Calculated properties

[LDA] Ga2Al3 intermetallic (R-3m), neutral aluminum self-interstitial (Al_i), aluminum-rich, 65 atoms/cell (remark: doubtful: it includes the strain energy of another functional's geometry): defect formation enthalpy ΔH_f = 1.19 eV
[r²SCAN+SOC] Ga5Al3N6As2 (P3m1), neutral arsenic antisite on the gallium site (As_Ga) (site 5 of 5), pure-element reservoirs, 48-atom supercell (remark: doubtful): defect formation enthalpy ΔH_f = 3.15 eV
[PET-OMAD-S (machine-learned potential)] HfRh6SiP3 (P-6), neutral Rh vacancy (11-fold site), 33-atom cell, from the pure elements (remark: doubtful): defect formation enthalpy ΔH_f = 1.55 eV
[rSCAN] SnGe3Te4 (Pm), neutral tin antisite on the tellurium site (Sn_Te) (site 4 of 4), pure-element reservoirs, 32-atom supercell (remark: doubtful: it includes the strain energy of another functional's geometry): defect formation enthalpy ΔH_f = 1.32 eV
[PBEsol] PbVO3Cl (Pnma), neutral lead self-interstitial (Pb_i), pure-element reservoirs, 48-atom supercell: defect formation enthalpy ΔH_f = 2.11 eV
[PBEsol] indium gallium aluminum antimonide (In2Ga3Al2Sb7) (Imm2), neutral vacancy on the gallium sublattice (V_Ga) (site 1 of 3), pure-element reservoirs, 28-atom supercell (remark: doubtful): defect formation enthalpy ΔH_f = 1.96 eV
[r²SCAN] lanthanum tin antimonide (La10Sn3Sb3) (P-62m), neutral vacancy on the lanthanum sublattice (V_La) (next to 10 La, 3 Sb and 2 Sn), pure-element reservoirs, 32-atom supercell: defect formation enthalpy ΔH_f = 2.32 eV
[BLYP] AgCu7 intermetallic (Cmmm), neutral vacancy on the copper sublattice (V_Cu) (site 3 of 3), copper-rich, 32 atoms/cell (remark: doubtful: it includes the strain energy of another functional's geometry): defect formation enthalpy ΔH_f = 0.25 eV
[PET-OMat-S (machine-learned potential)] InGaBP3 (Imm2), neutral indium self-interstitial (In_i), pure-element reservoirs, 30-atom supercell (remark: doubtful: the cell, or its vacuum, may be too small for this result): defect formation enthalpy ΔH_f = 1.41 eV
[HSE06] Hg4SiSe6 (Cc), neutral vacancy on the selenium sublattice (V_Se) (site 4 of 6), pure-element reservoirs, 44-atom supercell: defect formation enthalpy ΔH_f = 1.25 eV
[r²SCAN] Cd5Se4Te (I-4), neutral vacancy on the selenium sublattice (V_Se), pure-element reservoirs, 30-atom supercell: defect formation enthalpy ΔH_f = 3.07 eV
[r²SCAN+rVV10] Pt2S2SeTe (P2/m), neutral sulfur antisite on the tellurium site (S_Te), pure-element reservoirs, 24-atom supercell: defect formation enthalpy ΔH_f = -0.29 eV
[vdW-DF3-opt2] Zn5Se3Te2 (R3m), neutral Te interstitial, 40-atom cell, from the pure elements (remark: doubtful: it includes the strain energy of another functional's geometry): defect formation enthalpy ΔH_f = 2.78 eV
[optB88-vdW] dicopper telluride (C2/m), neutral vacancy on the copper sublattice (V_Cu) (9-fold site), tellurium-rich, 24 atoms/cell (remark: doubtful: it includes the strain energy of another functional's geometry): defect formation enthalpy ΔH_f = 0.28 eV
[HSE06] dizinc titanate (Fd-3m), neutral vacancy on the zinc sublattice (V_Zn), pure-element reservoirs, 28-atom supercell (remark: doubtful: it includes the strain energy of another functional's geometry): defect formation enthalpy ΔH_f = 7.35 eV
[MACE-MPA-0 (machine-learned potential)] Cr8Rh (I4/mmm), neutral Cr vacancy (8-fold site), 27-atom cell, Rh-rich: defect formation enthalpy ΔH_f = 2.12 eV
[SevenNet-0 (machine-learned potential)] barium nickel ruthenium germanide (BaNiRuGe2) (I-4m2), neutral germanium antisite on the nickel site (Ge_Ni), pure-element reservoirs, 25-atom supercell (remark: doubtful: it relaxed to a cell whose proportions differ from the given one's by over 8%): defect formation enthalpy ΔH_f = 0.93 eV
[SevenNet-0 (machine-learned potential)] nickel indium tin selenide (Ni3InSnSe2) (R-3m), neutral vacancy on the selenium sublattice (V_Se), pure-element reservoirs, 28-atom supercell: defect formation enthalpy ΔH_f = 1.63 eV
[PBEsol] Y2ZnAl intermetallic (Fm-3m), neutral vacancy on the aluminum sublattice (V_Al), pure-element reservoirs, 32-atom supercell: defect formation enthalpy ΔH_f = 1.77 eV
[PET-OMAD-S (machine-learned potential)] Sc5SiS5 (C2/m), neutral sulfur antisite on the silicon site (S_Si), pure-element reservoirs, 44-atom supercell: defect formation enthalpy ΔH_f = -2.87 eV
[r²SCAN] TiCu6Al6 (C2/m), neutral Cu-on-Al antisite (site 1 of 3), 26-atom cell, from the pure elements: defect formation enthalpy ΔH_f = 0.70 eV
[optPBE-vdW] yttrium nickel aluminum boride (YNi3AlB) (P6/mmm), neutral vacancy on the yttrium sublattice (V_Y) (next to 6 Al, 12 Ni and 2 Y), pure-element reservoirs, 36-atom supercell (remark: doubtful: it includes the strain energy of another functional's geometry): defect formation enthalpy ΔH_f = 1.06 eV
[PET-OMat-S (machine-learned potential)] NaYO2 (C2/c), neutral H interstitial, 32-atom cell, from the pure elements: defect formation enthalpy ΔH_f = 1.48 eV
[HSE06] La4CoCl5 (C2/m), neutral Cl interstitial, 30-atom cell, from the pure elements (remark: doubtful: it includes the strain energy of another functional's geometry): defect formation enthalpy ΔH_f = -2.75 eV